First-principles data

hybrid DFT (HSE06) predicts that ordered Ge0.75Si0.25 (space group P3m1) has a theoretical smallest direct gap of 0.716 eV.

DFT (r2SCAN) predicts that Cu1 Ir1 Zr1 (space group Cmcm) (remark: without LO-TO splitting) has a highest zone-center phonon of 228 cm⁻¹.

hybrid DFT (HSE06) gives Ca2LaTaSe6 (space group R-3) a theoretical smallest direct gap of 1.383 eV.

SG4 predicts that Hf2 Rh1 Ru1 (space group Fm-3m) has a volume of 16.6 Å³ per atom.

HISS gives ordered Sr2AuAs0.5P0.5 (space group P2/m) a theoretical smallest direct gap of 0.922 eV.

DFT (PBEsol) predicts that NaCuC2 (space group P4/mmm) (+1% uniaxial strain along [100]) has a volume of 17.1 Å³ per atom.

hybrid DFT (HSE06) gives CaMgIn (space group P4/nmm) (at 1 GPa) (remark: without LO-TO splitting) a highest zone-center phonon of 238 cm⁻¹.

r²SCANh+SOC predicts that Mg2 S2 Se3 Te1 Zn4 (space group P1) has a theoretical band gap of 2.94 eV.

DFT (PBEsol) predicts that Cu1 Ru1 Y1 (space group Imma) (ε_biax = -1% in the (001) plane) has a density of states within about 0.2 eV of the Fermi level of 0.594 states/eV per atom, an energy relative to the unstrained cell of 2.081 meV/atom and a mean in-plane stress, positive in tension of -2.109 GPa.

PBEsol0 gives Cs1 H1 Pd2 (space group Fd-3m) a theoretical smallest direct gap of 2.669 eV.

DFT (PBEsol) predicts that Rh1 Te1 Y1 (space group F-43m) has a bulk modulus of 111 GPa.

DFT (PBEsol) predicts that Cd2Mg2STeSe2 (space group Amm2) has an electron effective mass of 0.14 electron masses.

hybrid DFT (HSE06) gives Ag1 Pd1 Y2 (space group P4/mmm) a formation energy of -0.68 eV per atom.

DFT (r2SCAN) gives polar orthorhombic HfO2 (space group Pca21) a lattice constant a of 5.247 Å, a lattice constant b of 5.030 Å, a lattice constant c of 5.059 Å, a density of 10.47 g/cm³, a mean distance to the nearest neighbour of 2.060 Å and a mean distance from Hf to its 7 nearest neighbours of 2.149 Å. In the lab, HfO2 (phase not stated) shows a density of 10.108 g/cm³ (X-ray diffraction).

DFT (r2SCAN) gives Ag4 Co1 Sn1 (space group C2/m) (remark: without LO-TO splitting) a highest zone-center phonon of 166 cm⁻¹.

DFT (r2SCAN) predicts that Al3 Ga2 In1 N6 (space group Cm) (ε_biax = +1.5% in the (001) plane) has a static dielectric constant of 9.9.

DFT (r2SCAN) predicts that C2 Ca1 N2 Se2 (space group C2/c) (+2.4% [010] uniaxial strain) has a theoretical smallest direct gap of 3.418 eV.

PET-OMat-S (machine-learned potential) predicts that CaBi (space group P63/mmc) (+0.8% biaxial strain in the (0001) plane) has an energy relative to the unstrained cell of 1.194 meV/atom and a mean in-plane stress, positive in tension of 0.647 GPa.

DD-r²SCANH predicts that K2SrI4 (space group C2/m) has a theoretical smallest direct gap of 6.277 eV.

PET-MAD-S 1.6 (machine-learned potential) predicts that Sr3Ca3Ga4As8 (space group C2) has a shear modulus (Hill average) of 27.07 GPa, a Young's modulus (Hill average) of 68.27 GPa, a highest zone-centre vibration of the computed cell of 253.1 cm⁻¹, an energy of mixing from Ca3Ga2As4 and Sr3Ga2As4 in the C2/c structure of 6.345 meV/atom, a Poisson's ratio (Hill average) of 0.261 and a longitudinal speed of sound in a polycrystal of 4.298 km/s.

DFT-LDA gives C2 In1 K1 O6 (space group R-3) a volume of 12.6 Å³ per atom.

DFT-LDA gives Bi3 I1 O4 (space group P4/mmm) a lowest optical phonon at the zone centre (negative if imaginary) of 58.45 cm⁻¹, a mean electronic relative permittivity of 7.644, a long-wavelength refractive index (mean over directions) of 2.765 and a birefringence (extraordinary less ordinary index) of -0.232.

DFT (PBEsol) predicts that Sb2GaN2As (space group P3m1) (on the lattice of In2GaN2As) (remark: without LO-TO splitting) has a highest zone-center phonon of 477 cm⁻¹.

HSE12s gives Be1 Hg1 Mg2 Te6 Zn2 (space group C2) a hole mass (harmonic mean over directions) of 0.345 m_e, a shear modulus (Hill average) of 20.28 GPa, a Young's modulus (Hill average) of 52.85 GPa, a highest zone-centre vibration of the computed cell of 430.6 cm⁻¹, an energy of mixing from MgHgZnTe3 and MgBeZnTe3 in the Imm2 structure of -7.213 meV/atom and a Poisson's ratio (Hill average) of 0.303.

DFT (PBEsol) predicts that CaIrO3-type MgSiO3 (shear strain of +1.12% between the [010] and [100] directions) has an energy relative to the unstrained cell of 0.242 meV/atom and a shear stress of 0.847 GPa.

DFT-LDA gives Co2 Ga2 Ge1 (space group P-3m1) a volume of 12.9 Å³ per atom.

DFT (PBEsol) gives ordered Sc0.8Al0.2N (space group I4/m) a theoretical band gap of 0.17 eV.

DFT (PBEsol) gives In2 Mn3 Ti6 Tl1 (space group Cmmm) (remark: doubtful: it relaxed to a cell whose proportions differ from the given one's by over 8%) a volume of 15.7 Å³ per atom.

DFT (r2SCAN) predicts that Ba1 Ca2 Mg1 O1 (space group P4/mmm) (in the BaSr2MgO lattice) has a lowest optical phonon at the zone centre (negative if imaginary) of -125.3 cm⁻¹.

DFT-LDA predicts that Ag1 Au1 Ca1 (space group Imm2) has a lowest optical phonon at the zone centre (negative if imaginary) of 46.87 cm⁻¹.

DFT-LDA predicts that CoGe2 (space group Cmce) has a volume of 13.7 Å³ per atom.

DD-RSH-CAM gives At4 Cl3 F1 Mg4 (space group I-42m) a theoretical smallest direct gap of 3.300 eV.